{"compound": "clean (110) surface of tungsten", "system": "reaction [C6H6N]* + ZrCl4 → Cl* + [C6H6N]ZrCl3* at a full inhibitor layer of aniline (bound by aniline → C6H6N* + ½ H2; 2.7 per nm²), at a gas pressure of 10 Pa, in a 1.48 nm² simulation cell", "method": "transition-state theory on rev-vdW-DF2//r2SCAN+rVV10", "remark": "not checked against measurements; from a constrained structure, not a true saddle; with estimated vibrations", "common logarithm of the forward reaction rate coefficient (per second, from the adsorbed state) at 250 °C": 12.7}
{"compound": "clean (0001) surface of ruthenium", "system": "reaction [C4H9S]* + HfCpCl3 → Cl* + [C4H9S]Hf(C5H5)Cl2 (HfCpCl3 = trichloro(cyclopentadienyl)hafnium) at a full inhibitor layer of butanethiol (bound by BuSH → C4H9S* + ½ H2; 5.7 per nm²), less one molecule per cell,, at a gas pressure of 10 Pa, in a 1.57 nm² simulation cell", "method": "transition-state theory on r2SCAN+rVV10", "remark": "not checked against measurements; from a constrained structure, not a true saddle; with estimated vibrations", "common logarithm of the forward reaction rate coefficient (per second, from the adsorbed state) at 250 °C": -2.5}
{"compound": "O-MoOCl₃* product of O-H* + MoOCl₄ → O-MoOCl₃* + HCl on hydroxylated monoclinic ZrO₂(1̄11) with 4.5 bridging OH/nm²", "system": "reaction MoOCl3* + H2 → MoHCl3(OH)*, at a gas pressure of 10 Pa, in a 1.33 nm² simulation cell", "method": "transition-state theory on ωB97M-V//r2SCAN+rVV10", "remark": "not checked against measurements; with estimated vibrations", "common logarithm of the forward reaction rate coefficient (per second, from the adsorbed state) at 250 °C": -8.8}
{"compound": "hydrogen-terminated 4H-SiC(0001) surface with one H bonded to each topmost Si", "system": "reaction Si-H* + Hf(NEtMe)4 → Si-NEtMe* + HfH(NEtMe)3 (Hf(NEtMe)4 = tetrakis(ethylmethylamido)hafnium), at a gas pressure of 10 Pa, in a 1.56 nm² simulation cell", "method": "transition-state theory on optB88-vdW//r2SCAN+rVV10", "remark": "r2SCAN+rVV10 missed its lab check on sticking probabilities; a lower path may exist; on the hexagonally stacked one of this polytype's two terraces; with estimated vibrations", "common logarithm of the forward reaction rate coefficient (per second, from the adsorbed state) at 250 °C": -16.5}
{"compound": "a-HfO₂ (6.7 OH/nm²)", "system": "reaction O-H* + HfCpCl3 → O-HfCl3* + CpH (HfCpCl3 = trichloro(cyclopentadienyl)hafnium) at a full inhibitor layer of acetylacetone (enol) (bound by Hacac + OH* → C5H7O2* + H2O; 3.3 per nm²), less one molecule per cell,, at a gas pressure of 10 Pa, in a 1.19 nm² simulation cell", "method": "transition-state theory on ωB97M-V//r2SCAN+rVV10", "remark": "not checked against measurements; one patch of a glass that a learned potential made; with estimated vibrations", "common logarithm of the forward reaction rate coefficient (per second, from the adsorbed state) at 250 °C": -1.5}
{"compound": "amorphous MoO3 with 4.1 OH per nm² (a model of molybdenum's native oxide)", "system": "reaction O-H* + Ru(EtCp)2 → O-Ru(EtCp)* + EtCpH (Ru(EtCp)2 = bis(ethylcyclopentadienyl)ruthenium) at a full inhibitor layer of 3-hexyne (bound by hexyne + H* → C6H11*; 2.7 per nm²), less one molecule per cell,, 1.46 nm² cell, gas at 10 Pa", "method": "transition-state theory on rev-vdW-DF2//r2SCAN+rVV10", "remark": "not checked against measurements; an unconfirmed saddle; one patch of a glass that a learned potential made; with estimated vibrations", "common logarithm of the forward reaction rate coefficient (per second, from the adsorbed state) at 250 °C": -6.6}
{"compound": "clean (111) surface of copper", "system": "reaction SiH3(NSi2H6) → SiH3* + NSi2H6* at a full inhibitor layer of aniline (bound by aniline → C6H6N* + ½ H2; 5.4 per nm²), less one molecule per cell,, at a gas pressure of 10 Pa, in a 1.48 nm² simulation cell", "method": "transition-state theory on rev-vdW-DF2//r2SCAN+rVV10", "remark": "not checked against measurements; the inhibitors move aside, over an unknown barrier; with estimated vibrations", "common logarithm of the forward reaction rate coefficient (per second, from the adsorbed state) at 250 °C": -2.0}
{"compound": "bare TiN(100)", "system": "reaction [C5H7O2]* + Mo(CO)6 → [C5H7O2]Mo(CO)5* + CO at a full inhibitor layer of acetylacetone (enol) (bound by Hacac → C5H7O2* + ½ H2; 3.4 per nm²), less one molecule per cell,, 1.78 nm² cell, gas at 10 Pa", "method": "transition-state theory on optB88-vdW//r2SCAN+rVV10", "remark": "not checked against measurements; from a constrained structure, not a true saddle; with estimated vibrations", "common logarithm of the forward reaction rate coefficient (per second, from the adsorbed state) at 250 °C": -11.3}
{"compound": "clean (110) surface of molybdenum", "system": "reaction MoO2Br2 → MoOBr2* + O* at a full inhibitor layer of butanethiol (bound by BuSH → C4H9S* + ½ H2; 5.9 per nm²), at a gas pressure of 10 Pa, in a 1.54 nm² simulation cell", "method": "transition-state theory on rev-vdW-DF2//r2SCAN+rVV10", "remark": "not checked against measurements; from a constrained structure, not a true saddle; the adsorbed precursor is ionized, so this holds only at about one per cell; the inhibitors move aside, over an unknown barrier; the top may be a constrained point on the way into the layer; with estimated vibrations", "common logarithm of the forward reaction rate coefficient (per second, from the adsorbed state) at 400 °C": -6.3}
{"compound": "bare C54-TiSi2(001)", "system": "reaction Hf(NMe2)4 → C8H23HfN4* + H* (by C-H scission; Hf(NMe2)4 = tetrakis(dimethylamido)hafnium) at a full inhibitor layer of butanethiol (bound by BuSH → C4H9S* + H*; 5.1 per nm²), less one molecule per cell,, 1.57 nm² cell, gas at 10 Pa", "method": "transition-state theory on optB88-vdW//r2SCAN+rVV10", "remark": "not checked against measurements; an unconfirmed saddle; the slab has a lower form; with estimated vibrations", "common logarithm of the forward reaction rate coefficient (per second, from the adsorbed state) at 250 °C": -11.7}
{"compound": "clean (0001) surface of cobalt", "system": "reaction [C4H9S]* + HfCl4 → Cl* + [C4H9S]HfCl3 at a full inhibitor layer of butanethiol (bound by BuSH → C4H9S* + ½ H2; 6.1 per nm²), less one molecule per cell,, at a gas pressure of 10 Pa, in a 1.47 nm² simulation cell", "method": "transition-state theory on optB88-vdW//r2SCAN+rVV10", "remark": "not checked against measurements; from a constrained structure, not a true saddle; the products lie above the transition state; the top may be a constrained point on the way into the layer; with estimated vibrations", "common logarithm of the forward reaction rate coefficient (per second, from the adsorbed state) at 250 °C": 6.7}
{"compound": "Si(100)-(2×1) surface with one OH and one H per dimer and all OH groups aligned on one side of the row", "system": "reaction Si-H* + Hf(NEtMe)4 → Si-Hf(NEtMe)3* + HNEtMe (Hf(NEtMe)4 = tetrakis(ethylmethylamido)hafnium), at a gas pressure of 10 Pa, in a 1.18 nm² simulation cell", "method": "transition-state theory on HSE06-D3(BJ)//r2SCAN+rVV10", "remark": "r2SCAN+rVV10 missed its lab check on sticking probabilities; crowded by its periodic images; with estimated vibrations", "common logarithm of the forward reaction rate coefficient (per second, from the adsorbed state) at 250 °C": 4.0}
{"compound": "amorphous Al2O3 with 7.2 OH per nm²", "system": "reaction GaCl3 → GaCl2* + Cl* at a full inhibitor layer of aniline (bound by aniline + OH* → C6H6N* + H2O; 4.5 per nm²), 1.11 nm² cell, gas at 10 Pa", "method": "transition-state theory on ωB97M-V//r2SCAN+rVV10", "remark": "not checked against measurements; one patch of a glass that a learned potential made; the slab has a lower form; with estimated vibrations", "common logarithm of the forward reaction rate coefficient (per second, from the adsorbed state) at 250 °C": 6.1}
{"compound": "H-covered Si₀.₅Ge₀.₅(100)-(2×1) in which both atoms of every dimer carry one H each", "system": "reaction Si-H* + GeCl4 → Si-GeCl3* + HCl, at a gas pressure of 10 Pa, in a 1.22 nm² simulation cell", "method": "transition-state theory on optB88-vdW//r2SCAN+rVV10", "remark": "r2SCAN+rVV10 missed its lab check on sticking probabilities; one random arrangement of the alloy; other bonds change too; with estimated vibrations", "common logarithm of the forward reaction rate coefficient (per second, from the adsorbed state) at 250 °C": -1.4}
{"compound": "hydroxylated h-La₂O₃(0001) with 10.0 OH nm⁻²", "system": "reaction HfCl4 → HfCl3* + Cl* at a full inhibitor layer of butanethiol (bound by BuSH + OH* → C4H9S* + H2O; 5.8 per nm²), less one molecule per cell,, at a gas pressure of 10 Pa, in a 1.20 nm² simulation cell", "method": "transition-state theory on rev-vdW-DF2//r2SCAN+rVV10", "remark": "not checked against measurements; from a constrained structure, not a true saddle; other bonds change too; the inhibitors move aside, over an unknown barrier; the slab has a lower form; the surface has many forms, and lower ones may exist; the top may be a constrained point on the way into the layer; with estimated vibrations", "common logarithm of the forward reaction rate coefficient (per second, from the adsorbed state) at 250 °C": 4.0}
{"compound": "GaN(0001) with a mixed 3:1 OH:H₂O termination, one group on every top Ga atom", "system": "reaction MoF6 → MoF5* + F*, at a gas pressure of 10 Pa, in a 1.05 nm² simulation cell", "method": "transition-state theory on optB88-vdW//r2SCAN+rVV10", "remark": "r2SCAN+rVV10 missed its lab check on sticking probabilities; includes a surface proton's move; other bonds change too; the polar slab has an unscreened field; the saddle may be that of another motion; the slab has a lower form; with estimated vibrations", "common logarithm of the forward reaction rate coefficient (per second, from the adsorbed state) at 250 °C": 1.7}
{"compound": "clean (111) surface of rhodium", "system": "reaction [C6H5N]H* + Ru(EtCp)2 → [C6H5N]Ru(EtCp)* + EtCpH (Ru(EtCp)2 = bis(ethylcyclopentadienyl)ruthenium) at a full inhibitor layer of aniline (bound by aniline → C6H6N* + ½ H2; 3.0 per nm²), less one molecule per cell,, at a gas pressure of 10 Pa, in a 0.99 nm² simulation cell", "method": "transition-state theory on optB88-vdW//r2SCAN+rVV10", "remark": "not checked against measurements; an unconfirmed saddle; its electronic state is in doubt; r2SCAN+rVV10's magnetism here may be an artefact; with estimated vibrations", "common logarithm of the forward reaction rate coefficient (per second, from the adsorbed state) at 250 °C": -6.6}
{"compound": "(0001) surface of wurtzite CoO bearing 5.7 bridging OH groups per square nanometre, representing cobalt native oxide", "system": "reaction Ru(tmm)(CO)3 → C7H5O3Ru* + H* (by C-H scission, and then H2O leaves to the gas; Ru(tmm)(CO)3 = tricarbonyl(trimethylenemethane)ruthenium) at a full inhibitor layer of 3-hexyne (bound by hexyne + H* → C6H11*; 2.8 per nm²), less one molecule per cell,, at a gas pressure of 10 Pa, in a 1.40 nm² simulation cell", "method": "transition-state theory on optB88-vdW//r2SCAN+rVV10", "remark": "not checked against measurements; from a constrained structure, not a true saddle; the highest top is that of the by-product's leaving; the true top may be higher; this method nearly closes the oxide's gap; with estimated vibrations", "common logarithm of the forward reaction rate coefficient (per second, from the adsorbed state) at 250 °C": -4.0}
{"compound": "methylated amorphous SiO2 (a model of SiOCH), with 2.8 Si-CH3 and 1.4 OH per nm², carrying the product of O-H* + Mo(PhEt)2 → O-Mo(PhEt)(PhEt·H)*", "system": "reaction Mo(PhEt)(PhEt·H)* + H2 → MoH(PhEt)(PhEt·H)* + H* (with that H on an atom that held the fragment), at a gas pressure of 10 Pa, in a 1.45 nm² simulation cell", "method": "transition-state theory on HSE06-D3(BJ)//r2SCAN+rVV10", "remark": "not checked against measurements; a lower path may exist; one patch of a glass that a learned potential made; the precursor's own reaction is doubtful; the slab may have a lower form; with estimated vibrations", "common logarithm of the forward reaction rate coefficient (per second, from the adsorbed state) at 250 °C": -0.2}
{"compound": "ZnO(0001) (wurtzite, hydroxylated, bridging OH 5.6/nm²)", "system": "reaction Hf(NMe2)4 → Hf(NMe2)3* + NMe2* (Hf(NMe2)4 = tetrakis(dimethylamido)hafnium) at a full inhibitor layer of aniline (bound by aniline + OH* → C6H6N* + H2O; 4.9 per nm²), less one molecule per cell,, at a gas pressure of 10 Pa, in a 1.44 nm² simulation cell", "method": "transition-state theory on HSE06-D3(BJ)//r2SCAN+rVV10", "remark": "not checked against measurements; from a constrained structure, not a true saddle; the polar slab has an unscreened field; with estimated vibrations", "common logarithm of the forward reaction rate coefficient (per second, from the adsorbed state) at 250 °C": -32.2}
{"compound": "AlN(0001), with NH2 on three in four of the top Al atoms and NH3 on the rest, carrying the product of N-H* + Ru(EtCp)(NC4H4) → N-Ru(EtCp)* + pyrrole", "system": "reaction Ru(EtCp)* + H2 → RuH* + EtCpH, at a gas pressure of 10 Pa, in a 1.00 nm² simulation cell", "method": "transition-state theory on rev-vdW-DF2//r2SCAN+rVV10", "remark": "not checked against measurements; a higher saddle may lie on the way; the polar slab has an unscreened field; the precursor's own reaction is doubtful; with estimated vibrations", "common logarithm of the forward reaction rate coefficient (per second, from the adsorbed state) at 250 °C": -1.2}
{"compound": "bare NiAl(110)", "system": "reaction [C4H9S]* + HfCl4 → Cl* + [C4H9S]HfCl3 at a full inhibitor layer of butanethiol (bound by BuSH → C4H9S* + ½ H2; 6.5 per nm²), less one molecule per cell,, 0.92 nm² cell, gas at 10 Pa", "method": "transition-state theory on optB88-vdW//r2SCAN+rVV10", "remark": "not checked against measurements; a structure isn't fully relaxed; from a constrained structure, not a true saddle; the reference layer relaxed to a lower form; the top may be a constrained point on the way into the layer; with estimated vibrations", "common logarithm of the forward reaction rate coefficient (per second, from the adsorbed state) at 250 °C": -22.3}
{"compound": "a-WO₃ surface (4.1 OH nm⁻²) representing the native oxide of tungsten", "system": "reaction C5H13O3Si* + H2O → C5H14O3Si + OH* at a full inhibitor layer of trimethoxy(propyl)silane (bound by Si(nPr)(OMe)3 + H* → SiC5H13O2* + CH4O; 2.0 per nm²), at a gas pressure of 10 Pa, in a 1.46 nm² simulation cell", "method": "transition-state theory on HSE06-D3(BJ)//r2SCAN+rVV10", "remark": "r2SCAN+rVV10 missed its lab check on layers' densities and losses; a higher saddle may lie on the way; one patch of a glass that a learned potential made; with estimated vibrations", "common logarithm of the forward reaction rate coefficient (per second, from the adsorbed state) at 250 °C": -3.6}
{"compound": "clean (111) surface of platinum", "system": "reaction [C5H4N]* + Ru(tmm)(CO)3 → [C5H4N]Ru(tmm)(CO)2* + CO (Ru(tmm)(CO)3 = tricarbonyl(trimethylenemethane)ruthenium) at a full inhibitor layer of pyridine (bound by pyridine → C5H4N* + ½ H2; 4.2 per nm²), at a gas pressure of 10 Pa, in a 1.67 nm² simulation cell", "method": "transition-state theory on rev-vdW-DF2//r2SCAN+rVV10", "remark": "not checked against measurements; a structure isn't fully relaxed; from a constrained structure, not a true saddle; other bonds change too; the top may be a constrained point on the way into the layer; with estimated vibrations", "common logarithm of the forward reaction rate coefficient (per second, from the adsorbed state) at 250 °C": -16.3}